a-InGaZnO4, O atom (neighbours Zn at 1.99 Å (which has 4 O), In at 2.15 Å (4 O), In at 2.18 Å (5 O), In at 2.34 Å (6 O); 1.94 Å from the defect) at an O vacancy (charge +2; the missing O was bonded to 2 In and 2 Zn; nearest metals Zn at 2.0 Å, In at 2.2 Å, In at 2.5 Å, Zn at 2.6 Å and Ga at 3.1 Å) by r2SCAN with a full core hole (remark: such values missed their lab check; a learned potential made the glass; includes a lasting rearrangement of the glass) => O K-edge absorption onset shift relative to the same atom without the defect -0.12 eV, change in oxygen K-edge X-ray absorption centroid energy from that of the same atom without the defect -0.15 eV